Calculated properties

formula  space group  system  measured  method  remark  calculated energy band gap [eV]
PtMnLaGe2  I-4m2  -  -  HSE  -  0.00
alpha-selenious anhydride  -  at p = 4.5 GPa  -  DD-RSH-CAM  -  6.31
NbLi3S2Se2  Cmm2  +1.6% biaxial strain in (100), no Poisson relaxation  -  HSE  -  3.45
CuLaP  P63/mmc  at the lattice parameters of LaPdP  -  r²SCAN  -  0.00
Pd3SeS3Te2  P3m1  -  -  DFT-LDA  -  0.00
Bi2Al2Se5  P-3m1  -  -  HSE  -  0.00
Bi2Ba3O7  I4/mmm  +3% biaxial strain in (001), no Poisson relaxation  -  SCAN+rVV10  -  0.00
Zn3SSeTe  Imm2  [010] axis strained uniaxially by -3%  -  GGA-PBEsol  -  0.86
NbSn4S8Se2  P3m1  +4.5% shear strain between [11-20] and [0001]  -  HSE  -  0.00
Ag7Zr6F31  R-3  -  -  evGW0@r2SCAN  -  6.30
Zn4SiGe3O12  Cm  (010) in-plane biaxial strain of +3%  -  HSE  -  4.70
δ′-niobium(III) nitride  P63/mmc  [11-20] axis strained uniaxially by +1.5%  unstrained NbN (δ, cubic, Fm-3m): band gap 0 eV (a metal, no gap)  optB88-vdW  -  0.00
NiTa3W2  P4/mmm  +6.75% shear, axes [001] and [100]  -  rev-vdW-DF2  -  0.00
SrSb4O6Br2  I4/mmm  -0.75% biaxial strain in the (001) plane  -  HISS+SOC  -  1.72
Sn4Cu2La3  C2/m  (100) in-plane biaxial strain of -2%  -  DFT-LDA  -  0.00
Ge6SSe4Te  Cm  -  -  HSE  -  0.50
InSbSe4  P1  -  -  rVV10  -  0.00
SiC2N4  Pn-3m  +3.6% biaxial strain in (111), no Poisson relaxation  -  evGW@r2SCAN  doubtful: the step to a band edge, which was taken from another method's bands, may not hold here  7.22
HfMgTi2As2  I4mm  -  -  HSEsol  -  0.00
NbSr2AlO6  I4/mmm  ordered, space group P4/mmm, 100% unlike pairs  -  HSE06@PBE  -  4.96
NaSr2O2I  R-3m  at the lattice parameters of Sr2AgO2I  -  GGA-PBEsol  -  1.70
Rh2NpGe2  I4/mmm  -  -  LDA+SOC  -  0.00
As2O2Te  I4/mmm  -  -  HSE12  -  0.00
Sn4Ge4SeSTe6  P-1  -  -  HSE  -  0.43